Computed values

According to r2SCAN, the (100) surface of TiNi14Si in Amm2 (remark: on the second side of (100), next to Ni) has an Ea(NH3(g) dissociative adsorption, r2SCAN) of 0.44 eV, a kinetic barrier to dissociation of surface-bound NH3 with the r2SCAN meta-GGA of 1.07 eV, a TS energy for NH3 bond scission calculated with the r2SCAN meta-GGA of 0.44 eV and a r²SCAN co-adsorption energy of adjacent NH3 fragments of -0.85 eV.
At the r2SCAN level, Mg15ScLi2Ge9(331) in F222 (remark: on the ScMg8 side of (331), with the saddle 0.37 eV below the gas) shows an Ea(NH3(g) dissociative adsorption, r2SCAN) of 0.00 eV.
According to r2SCAN, tau1-Al3Fe3Si2(10-1) (remark: on (10−1), with the saddle 0.37 eV below the gas) has an Ea(NH3(g) dissociative adsorption, r2SCAN) of 0.00 eV.
According to r2SCAN, Hg3Ba5O(100) in I4/mcm (remark: on (100), N next to Ba, H to Ba and Hg) has an Ea(NH3(g) dissociative adsorption, r2SCAN) of 0.35 eV and a TS energy for NH3 bond scission calculated with the r2SCAN meta-GGA of 0.35 eV.
At the r2SCAN level, Al2Zn2Cu6HfSi2(010) in Immm (remark: on the HfZn2Si2 side of (010), with the saddle 0.22 eV below the gas) shows an Ea(NH3(g) dissociative adsorption, r2SCAN) of 0.00 eV.
According to r2SCAN, In2Cu9Sr(001) in P4/mbm (remark: on the Cu side of (001), next to Cu) has an Ea(NH3(g) dissociative adsorption, r2SCAN) of 0.51 eV, a kinetic barrier to dissociation of surface-bound NH3 with the r2SCAN meta-GGA of 1.51 eV, a TS energy for NH3 bond scission calculated with the r2SCAN meta-GGA of 0.51 eV and a r²SCAN co-adsorption energy of adjacent NH3 fragments of -0.23 eV.
At the r2SCAN level, the (10-12) surface of Y2HfN3 in P-3m1 (remark: on (10−12), with the saddle 0.26 eV below the gas) shows an Ea(NH3(g) dissociative adsorption, r2SCAN) of 0.00 eV.
At the r2SCAN level, the (100) surface of rock-salt BaO in Fm-3m (remark: on (100), with the saddle 0.33 eV below the gas) shows an Ea(NH3(g) dissociative adsorption, r2SCAN) of 0.00 eV.
At the r2SCAN level, hexagonal MgB2(0001) (remark: on (0001), N next to Mg, H to B and Mg) shows an Ea(NH3(g) dissociative adsorption, r2SCAN) of 0.02 eV, a kinetic barrier to dissociation of surface-bound NH3 with the r2SCAN meta-GGA of 1.02 eV and a TS energy for NH3 bond scission calculated with the r2SCAN meta-GGA of 0.02 eV.
At the r2SCAN level, InNi4Y(10-10) in P6_3mc (remark: on (10−10), with the saddle 0.35 eV below the gas) shows an Ea(NH3(g) dissociative adsorption, r2SCAN) of 0.00 eV.
At the r2SCAN level, the (01-18) surface of CaZr3C2N2 in R-3m (remark: on (01−18), with the saddle 0.26 eV below the gas) shows an Ea(NH3(g) dissociative adsorption, r2SCAN) of 0.00 eV.
At the r2SCAN level, the (100) surface of CaAgGe in Pnma (remark: on (100), with the saddle 0.22 eV below the gas) shows an Ea(NH3(g) dissociative adsorption, r2SCAN) of 0.00 eV.
According to r2SCAN, Ti4N5H(130) in I4 (remark: on (130), with the saddle 0.39 eV below the gas) has an Ea(NH3(g) dissociative adsorption, r2SCAN) of 0.00 eV.
According to r2SCAN, Y4SiTe3(10-1) in P2/c (remark: on (10−1), N next to Y, H to Si and Y) has an Ea(NH3(g) dissociative adsorption, r2SCAN) of 0.01 eV, a kinetic barrier to dissociation of surface-bound NH3 with the r2SCAN meta-GGA of 1.06 eV, a TS energy for NH3 bond scission calculated with the r2SCAN meta-GGA of 0.01 eV and a r²SCAN co-adsorption energy of adjacent NH3 fragments of -0.69 eV.
At the r2SCAN level, CaCu5-type Cu5Sr(10-10) in P6/mmm (remark: on the SrCu side of (10−10), N next to Sr, H to Cu) shows an Ea(NH3(g) dissociative adsorption, r2SCAN) of 0.06 eV, a kinetic barrier to dissociation of surface-bound NH3 with the r2SCAN meta-GGA of 0.73 eV, a TS energy for NH3 bond scission calculated with the r2SCAN meta-GGA of 0.06 eV and a r²SCAN co-adsorption energy of adjacent NH3 fragments of -1.63 eV.